Calculated properties

We ran r2SCAN+rVV10 on a neutral Ge vacancy (site 4 of 14) in SnGe14Si (R3m) (48-atom cell) and found that its calculated highest occupied to lowest unoccupied eigenvalue gap is 0.000 eV.

We ran optPBE-vdW on a neutral vacant Sb site (next to 2 Al and 2 Ga) in orthorhombic AlGa₅As₄Sb₂ (No. 25) (24-atom host supercell) and found that its calculated highest occupied to lowest unoccupied eigenvalue gap is 0.000 eV.